First-principles data

ordered CuAlSe₀.₅S₁.₅ (space group C2) | SevenNet-0 (machine-learned potential) | incompressibility: 73 GPa